First-principles data

HSE06 run on Mg2CdZnS4 [Cm], at 1.5 GPa finished: calculated smallest direct gap = 3.330 eV